{"formula": "Hf₂S₃O", "sg": "P2₁", "case": "(001) face, 13.1 Å thick", "xc": "DFT (PBE)", "ionization energy [eV]": 5.4}
{"formula": "Pb₄Pt", "sg": "Ccce", "case": "(001) face, 6.7 Å thick", "xc": "DFT (PBEsol)", "avg. NN distance r_NN [angstrom]": 2.723, "film thickness (nucleus to nucleus) [angstrom]": 5.207, "minimum interatomic distance [angstrom]": 2.688}